crystal, symmetry, case, theory, result
As2 S1 Te2, "R-3m, No. 166", Ge at the As position (Ge_As), "the study of a defect (r2SCAN+rVV10, against HSE06's band edges)", "defect's formation energy in mid-gap, under the growth that favours it 0.42 eV"
ZnZrSn5O13, C2/m, -, HSE06, formation energy -1.94 eV/atom